Calculated properties

one-shot HSE06 on r2SCAN+rVV10 orbitals and geometries gives an unsupported (101) thin film of I41/amd anatase TiO₂ with a thickness of 6 metal-atom layers (2×1 cell, bare, 1 Zn_Ti + 1 V_O per 39 Å² cell, dopants in the second cation layer) (remark: the same calculation in r2SCAN+rVV10 missed its lab check) a segregation energy from the film's middle (negative if favorable) of -0.184 eV per Zn.

PBEsol on r2SCAN+rVV10 geometries predicts that a substrate-free Hf₀.₅Zr₀.₅O₂ film 6 cation layers thick, cut parallel to the (001) plane of the monoclinic P21/c crystal (Hf and Zr in alternate planes, 2×1 cell, bare, doped with 1 Zn for Hf and 1 O vacancy per 53 Å² cell, dopants in the outermost cation layer at the face with the lower vacuum level before doping) (remark: the same calculation in r2SCAN+rVV10 missed its lab check) has a segregation energy from the film's middle (negative if favorable) of -1.819 eV per Zn.